Simulation summary

With DFT-r2SCAN, we obtain for AlGaIn2P4 (space group R3m) (-1.6% biaxial strain in the (0001) plane) an electron effective mass m* of 0.14 mₑ. With rVV10, we obtain for triclinic tetrathiafulvalene (C6H4S4) (at 1.5 GPa) a harmonic mean of the directional hole effective masses of 2.030 mₑ. Calculations on Co4Mo2TaZr (space group P-4m2) with r²SCAN-L (remark: doubtful: it includes the strain energy of another functional's geometry) yield an E_f of 0.2 eV per atom. Calculations on Ge2Pd4Si2Ti2Zr (space group Immm) with DFT-PBEsol yield a theoretical bandgap energy of 0.0 eV. Calculations on Na2NiO4Pd (space group P2/m) (spins 120° spiral) with DFT-PBEsol yield an average nearest-neighbour interatomic distance of 2.115 Å. Calculations on Ni7Ta (space group I4/mmm) (on the lattice of TaPd7) with DFT-PBEsol (remark: doubtful) yield a magnetic moment of 0.2 Bohr magnetons per atom. With rev-vdW-DF2, we obtain for CSe2 (space group P-3m1) a theoretical bandgap energy of 0.0 eV. With DFT-PBEsol, we obtain for IrPd3Si4Zr2 (space group P-4m2) a density of states N(E) averaged over approximately EF ± 0.2 eV of 0.278 states/eV per atom.